Simulation summary

1. SiO₂/Si(001) (model 2), Si dangling bond (backed by three Si, a centre of the Pb family) (charge 0; spin moment 1 μB; 1.1 Å into the Si from the interface; nearest its centre are Si at 0.0 Å, Si at 2.3 Å and Si at 2.4 Å) in a stack: PBEsol on HSE06 geometries (remark: atoms' shifts narrowly missed their lab check; one small model of the interface) initial-state Si 2p binding energy shift due to the defect, for a single atom 4.1 Å from the defect centre -0.01 eV